First-principles data

[ωB97M(2)//PBE0-D3(BJ)] the gas-phase reaction [Zr(SH)4]2 → 2 Zr(SH)4 (remark: not checked against measurements): dissociation enthalpy at 298 K = 151.6 kJ/mol
[r2SCAN-D4//PBE0-D3(BJ)] gas-phase reaction [Mg(NEtMe)2]2 → 2 Mg(NEtMe)2 (remark: not checked against measurements): dissociation enthalpy at 298 K = 248.2 kJ/mol
[ωB97M-V//PBE0-D3(BJ)] gas-phase reaction [GaI]2 → 2 GaI: dissociation enthalpy at 298 K = 65.1 kJ/mol, Gibbs energy of reaction at 298 K and 1 bar = 28 kJ/mol, Gibbs energy of reaction at 500 K and 1 bar = 1 kJ/mol, Gibbs energy of reaction at 700 K and 1 bar = -27 kJ/mol
[r2SCAN-D4//PBE0-D3(BJ)] gas-phase reaction [Ca(NMe2)2]2 → 2 Ca(NMe2)2 (remark: not checked against measurements): dissociation enthalpy at 298 K = 260.9 kJ/mol
[PBE0-D3(BJ)] gas-phase reaction [Hf(NHMe)4]2 → 2 Hf(NHMe)4 (remark: not checked against measurements): dissociation enthalpy at 298 K = 155.4 kJ/mol, reaction entropy at 298 K and 1 bar = 261 J/(mol K)
[CCSD(T)//PBE0-D3(BJ)] gas-phase reaction [In(OEt)]2 → 2 In(OEt) (remark: not checked against measurements): dissociation enthalpy at 298 K = 160.4 kJ/mol
[PBE0-D3(BJ)] gas-phase reaction [Ag(NEt2)]2 → 2 Ag(NEt2) (remark: not checked against measurements): dissociation enthalpy at 298 K = 193.7 kJ/mol, reaction entropy at 298 K and 1 bar = 205 J/(mol K)
[r2SCAN-D4//PBE0-D3(BJ)] the gas-phase reaction [Ga(iPr)3]2 → 2 Ga(iPr)3 (remark: the dimer is a loose pair): dissociation enthalpy at 298 K = 30.1 kJ/mol
[ωB97M(2)//PBE0-D3(BJ)] gas-phase reaction [La(tBu)3]2 → 2 La(tBu)3 (remark: not checked against measurements): dissociation enthalpy at 298 K = 195.7 kJ/mol
[PBE0-D3(BJ)] gas-phase reaction [WCl5]2 → 2 WCl5 (remark: not checked against measurements; a ground state's spin is unsure; spin-orbit coupling is treated only roughly): dissociation enthalpy at 298 K = 72.0 kJ/mol, reaction entropy at 298 K and 1 bar = 199 J/(mol K)
[ωB97M-V//PBE0-D3(BJ)] gas-phase reaction [CdBr2]2 → 2 CdBr2 (remark: not checked against measurements): dissociation enthalpy at 298 K = 87.8 kJ/mol, Gibbs energy of reaction at 298 K and 1 bar = 49 kJ/mol, Gibbs energy of reaction at 500 K and 1 bar = 20 kJ/mol, Gibbs energy of reaction at 700 K and 1 bar = -9 kJ/mol
[ωB97M-V//PBE0-D3(BJ) in PySCF] the gas-phase reaction Al2(CH3)6 → 2 Al(CH3)3 (remark: not checked against measurements): dissociation enthalpy at 298 K = 88.0 kJ/mol
[ωB97M(2)//PBE0-D3(BJ)] gas-phase reaction [WBr5]2 → 2 WBr5 (remark: not checked against measurements; a ground state's spin is unsure; spin-orbit coupling is treated only roughly): dissociation enthalpy at 298 K = 77.8 kJ/mol
[PBE0-D3(BJ)] gas-phase reaction [BMe2(OtBu)]2 → 2 BMe2(OtBu) (remark: not checked against measurements): dissociation enthalpy at 298 K = 19.9 kJ/mol, reaction entropy at 298 K and 1 bar = 261 J/(mol K)
[ωB97M(2)//PBE0-D3(BJ)] gas-phase reaction [Cd(OtBu)2]2 → 2 Cd(OtBu)2 (remark: not checked against measurements): dissociation enthalpy at 298 K = 169.8 kJ/mol
[PBE0-D3(BJ)] gas-phase reaction [Sc(SH)3]2 → 2 Sc(SH)3 (remark: not checked against measurements): dissociation enthalpy at 298 K = 236.9 kJ/mol, reaction entropy at 298 K and 1 bar = 218 J/(mol K)
[ωB97M-V//PBE0-D3(BJ)] gas-phase reaction [Al(NHtBu)3]2 → 2 Al(NHtBu)3 (remark: not checked against measurements): dissociation enthalpy at 298 K = 237.0 kJ/mol, Gibbs energy of reaction at 298 K and 1 bar = 165 kJ/mol, Gibbs energy of reaction at 500 K and 1 bar = 116 kJ/mol, Gibbs energy of reaction at 700 K and 1 bar = 68 kJ/mol
[ωB97M(2)//PBE0-D3(BJ)] gas-phase reaction [V(OiPr)4]2 → 2 V(OiPr)4 (remark: not checked against measurements; a ground state's spin is unsure): dissociation enthalpy at 298 K = 109.8 kJ/mol
[ωB97M(2)//PBE0-D3(BJ)] gas-phase reaction [InMe2(OH)]2 → 2 InMe2(OH) (remark: not checked against measurements): dissociation enthalpy at 298 K = 201.7 kJ/mol
[ωB97M-V//PBE0-D3(BJ)] gas-phase reaction [BHCl2]2 → 2 BHCl2 (remark: not checked against measurements): dissociation enthalpy at 298 K = 6.5 kJ/mol, Gibbs energy of reaction at 298 K and 1 bar = -48 kJ/mol, Gibbs energy of reaction at 500 K and 1 bar = -86 kJ/mol, Gibbs energy of reaction at 700 K and 1 bar = -123 kJ/mol
[ωB97M(2)//PBE0-D3(BJ)] gas-phase reaction [BH2(OiPr)]2 → 2 BH2(OiPr) (remark: not checked against measurements): dissociation enthalpy at 298 K = 49.1 kJ/mol
[ωB97M(2)//PBE0-D3(BJ)] the gas-phase reaction [Ga(NEt2)]2 → 2 Ga(NEt2) (remark: not checked against measurements): dissociation enthalpy at 298 K = 79.9 kJ/mol
[ωB97M-V//PBE0-D3(BJ)] gas-phase reaction [Cu(OEt)]2 → 2 Cu(OEt) (remark: not checked against measurements; unsure, as CCSD(T) disagrees): dissociation enthalpy at 298 K = 216.7 kJ/mol, Gibbs energy of reaction at 298 K and 1 bar = 160 kJ/mol, Gibbs energy of reaction at 500 K and 1 bar = 119 kJ/mol, Gibbs energy of reaction at 700 K and 1 bar = 80 kJ/mol
[PBE0-D3(BJ)] gas-phase reaction [NbEt5]2 → 2 NbEt5 (remark: not checked against measurements; the dimer is a loose pair): dissociation enthalpy at 298 K = 25.7 kJ/mol, reaction entropy at 298 K and 1 bar = 186 J/(mol K)
[CCSD(T)//PBE0-D3(BJ)] gas-phase reaction [CaBr2]2 → 2 CaBr2 (remark: not checked against measurements): dissociation enthalpy at 298 K = 209.2 kJ/mol
[ωB97M(2)//PBE0-D3(BJ)] gas-phase reaction [Zr(NHMe)4]2 → 2 Zr(NHMe)4 (remark: not checked against measurements): dissociation enthalpy at 298 K = 174.0 kJ/mol
[CCSD(T)//PBE0-D3(BJ)] gas-phase reaction [BH2(NH2)]2 → 2 BH2(NH2) (remark: not checked against measurements): dissociation enthalpy at 298 K = 66.3 kJ/mol
[PBE0-D3(BJ)] gas-phase reaction [GaH2(OiPr)]2 → 2 GaH2(OiPr) (remark: not checked against measurements): dissociation enthalpy at 298 K = 188.5 kJ/mol, reaction entropy at 298 K and 1 bar = 211 J/(mol K)
[ωB97M-V//PBE0-D3(BJ)] gas-phase reaction [Zn(SH)2]2 → 2 Zn(SH)2 (remark: not checked against measurements): dissociation enthalpy at 298 K = 98.4 kJ/mol, Gibbs energy of reaction at 298 K and 1 bar = 46 kJ/mol, Gibbs energy of reaction at 500 K and 1 bar = 9 kJ/mol, Gibbs energy of reaction at 700 K and 1 bar = -28 kJ/mol
[CCSD(T)//PBE0-D3(BJ)] gas-phase reaction [InH2(NEt2)]2 → 2 InH2(NEt2) (remark: not checked against measurements): dissociation enthalpy at 298 K = 211.1 kJ/mol
[CCSD(T)//PBE0-D3(BJ)] gas-phase reaction [InMe2(NH2)]2 → 2 InMe2(NH2) (remark: not checked against measurements): dissociation enthalpy at 298 K = 209.9 kJ/mol
[r2SCAN-D4//PBE0-D3(BJ)] gas-phase reaction [ZnHCl]2 → 2 ZnHCl (remark: not checked against measurements): dissociation enthalpy at 298 K = 79.2 kJ/mol